Formula & Symmetry & Case & Functional & Remark & Result & lab value \\
\hline
KSn$_2$Br$_5$ & I4/mcm, tetragonal & - & GGA-PBE & - & lattice constant a 8.473 Å; lattice constant c 15.06 Å & - \\
PdAg$_3$ & Pnnm, orthorhombic & (1 0 0) face, t$_{film}$ = 10.0 Å & EAM (force field) & - & surface energy 1.08 J/m2 & - \\
Li$_2$Mg$_3$As$_2$Se & P4/mmm, tetragonal & neutral Va$_{Se}$, pure-element reservoirs, 32-atom supercell & GGA-PBEsol & - & formation energy 3.17 eV & - \\
α-NaFeO$_2$ & - & - & GGA-PBE & not the ground state & lattice constant a 3.056 Å; lattice constant c 16.28 Å; density 4.193 g/cm³; mean distance to the nearest neighbour 2.158 Å; shortest distance between two atoms 2.081 Å & a = 3.03, c = 15.96 Å (F5_1 type); NaFeO2 (phase not stated): density = 4.05 g/cm³ \\
9R Li & - & (11$\bar{2}$0) face, t$_{film}$ = 6.1 Å & PET-OMat-S (machine-learned potential) & - & surface energy 0.45 J/m2 & - \\
SiGe & C2/m, monoclinic & (1 0 0) face, 11.9 Å thick hydrogen-passivated film & GGA-PBE & - & ionization potential 4.43 eV & - \\
HfTaTe$_4$ & P2/m, monoclinic & - & PBE+rVV10L & doubtful: it includes the strain energy of another functional's geometry & formation energy -0.53 eV/atom & - \\
CeHfO$_4$ & P4/mmm, tetragonal & - & GGA-PBE & doubtful: the cell and its end members may not have kept one structure & energy of mixing from CeO2 and HfO2 in the Fm-3m structure 58.97 meV/atom & - \\